Calculated properties

crystal & lab value & theory & remark & result \\
\hline
NiP₃/β-Ga₂O₃(100) stack & - & r2SCAN with HSE06 band edges & this method failed its lab check & n-SBH 1.24 eV; p-SBH 2.94 eV \\
ScB₁₂/InGaP₂(110) stack & - & r2SCAN with HSE06 band edges & this method failed its lab check & n-SBH 0.40 eV; p-SBH 1.34 eV \\
Al(111) on a tetragonal zirconia-type HfO₂(001) substrate & Al on HfO2: Schottky barrier for electrons 2.5 eV (film, internal photoemission) & r2SCAN+rVV10 with HSE06 band edges & - & n-SBH 1.40 eV \\
C2/m TaAs₂(201̄) on Fm3̄m PrN(100) & - & r2SCAN+rVV10 with HSE06 band edges & this method failed a lab check: a barrier's change between two metals on one substrate; 4f levels left out & n-SBH 0.11 eV; p-SBH 0.31 eV \\